Calculated properties

- Sr2MnRuO6 (space group I4/mmm): r²SCAN formation energy -2.32 eV/atom
- Ca2FeO3Br (space group P4/nmm): r²SCAN magnetic moment 0.00 μB/atom
- CuAu7 (space group Im-3m): r²SCAN density 17.59 g/cm³, energy above competing phases 61 meV/atom, states at Fermi level 0.31 per eV per atom
- MnV2Cl6 (space group Pnn2): r²SCAN+U+rVV10 formation energy -1.58 eV/atom
- KNi2TeSe (space group I4mm): PBEsol+Gutzwiller mass enhancement by the Gutzwiller approximation 1.19, electronic heat capacity coefficient γ by the Gutzwiller approximation, per formula unit 16.5 mJ/(mol K²), root-mean-square local moment along one axis by the Gutzwiller approximation, on the most magnetic site 0.98 μB
- LiCuO (space group P4/mmm): HSE06 calculated band gap 0.36 eV
- CaB2C2 (space group I4/mcm): r²SCAN formation energy -0.43 eV/atom
- BaZnBi2 (space group Imm2): r²SCAN density 7.91 g/cm³, energy above competing phases -4 meV/atom, cohesive energy 2.63 eV/atom, states at Fermi level 0.10 per eV per atom [expt.: BaZnBi2 (SrZnBi2 type, I4/mmm): density 7.98 g/cm³ (single crystal, X-ray density, X-ray diffraction)]